Simulation summary

rev-vdW-DF2 predicts that the conversion of adsorbed Ti(N(CH3)2)2Cl2 and AlH(CH3)2 species into adsorbed Ti(N(CH3)2)2Cl and AlH(CH3)2Cl species on Al3Ti(110) with Al termination (remark: the program warned about an electronic state) has a Ti-Cl separation at the saddle point for the dissociating bond of 3.52 Å, a Cl···Al distance in the TS geometry (bond making) of 3.13 Å, an imaginary frequency of the transition state (magnitude, rigid slab) of 73 cm-1, a transition-state net Bader charge of the adsorbate of -2.20 e and a zero-point energy correction to the forward activation energy of -0.03 eV.
rev-vdW-DF2 predicts that the step TiCl2* + H* → TiCl* + HCl* on the Al-terminated γ-TiAl(110) surface has a Ti-Cl separation at the saddle point for the dissociating bond of 4.01 Å, a Cl···H distance in the TS geometry (bond making) of 1.31 Å, an imaginary frequency of the transition state (magnitude, rigid slab) of 22 cm-1, a transition-state net Bader charge of the adsorbate of -0.05 e and a zero-point energy correction to the forward activation energy of -0.02 eV.